[r2SCAN+rVV10] amorphous SiO_x (x = 1.5) in a supercell of composition Si44O66, reaction Si-Si + H2O → Si-OH + H-Si of one molecule with one Si-Si bond, at one 2.33 Å bond picked as typical, with the attacked Si bonded to 3 O and 1 Si, and the leaving Si to 1 O and 3 Si at angles of 104°, 108° and 114° to the bond, with the molecule beside it, before it reacts (remark: the glass is a bond-switching model): distance between the attacked and leaving Si atoms = 2.32 Å, Si–O distance (attacked atom to the molecule's O) = 2.84 Å, separation between the incoming molecule's O and the transferred H = 0.97 Å, distance of the transferred hydrogen atom from the leaving silicon atom = 3.12 Å
[r2SCAN+rVV10] hydrogenated amorphous silicon-carbon alloy (a-SiC:H) with 42 at.% H (model composition Si40C44H60), reaction Si-Si + H2 → Si-H + H-Si of one molecule with one Si-Si bond, at one 2.4 Å bond picked as typical, with the attacked Si bonded to 3 C and 1 Si, and the leaving Si to 1 H, 1 C and 2 Si at angles of 106°, 107° and 115° to the bond, with the molecule beside it, before it reacts (remark: the glass is a bond-switching model): distance between the attacked and leaving Si atoms = 2.40 Å, Si–H distance (attacked atom to the molecule's attacking atom) = 4.39 Å, r(attacking H···transferred H) = 0.75 Å, distance of the transferred hydrogen atom from the leaving silicon atom = 4.74 Å
[r2SCAN+rVV10] hydrogenated amorphous silicon, with 10% H (modelled as H12Si108), reaction Si-Si + H2O → Si-OH + H-Si of one molecule with one Si-Si bond, at one 2.43 Å bond picked for a low transition state and for a low product, with the attacked Si bonded to 4 Si, and the leaving Si to 4 Si at angles of 62°, 91° and 119° to the bond, with the molecule beside it, before it reacts (remark: a learned potential made the glass): distance between the attacked and leaving Si atoms = 2.38 Å, Si–O distance (attacked atom to the molecule's O) = 3.04 Å, separation between the incoming molecule's O and the transferred H = 0.98 Å, distance of the transferred hydrogen atom from the leaving silicon atom = 4.05 Å
[r2SCAN+rVV10] silicon-rich a-SiN:H ([H] = 13 at.%, cell composition Si52N56H16), reaction Si-Si + H2O → Si-OH + H-Si of one molecule with one Si-Si bond, at one 2.58 Å bond picked as typical, with the attacked Si bonded to 3 N and 1 Si, and the leaving Si to 3 N and 1 Si at angles of 100°, 117° and 123° to the bond, in the product (remark: the glass is a bond-switching model; other bonds change too): distance between the attacked and leaving Si atoms = 3.71 Å, Si–O distance (attacked atom to the molecule's O) = 1.72 Å, separation between the incoming molecule's O and the transferred H = 1.88 Å, distance of the transferred hydrogen atom from the leaving silicon atom = 1.42 Å